First-principles data

Calculations on the reaction Ta-O + H2S → Ta-SH + H-O of one molecule with one Ta-O bond in amorphous Ta$_{2}$O$_{5}$ network (at one 2.02 Å bond picked as typical, with the attacked Ta bonded to 6 O, and the leaving O to 2 Ta at an angle of 167° to the bond) with r2SCAN+rVV10 (remark: barely checked against measurements; a learned potential made the glass; probably about 0.2 eV too low, to judge by coupled cluster on molecules; the search is unsure in glasses with a metal; the attacked bond doesn't fully break) yield an E(TS) − E(free molecule) − E(empty glass) of 2.49 eV.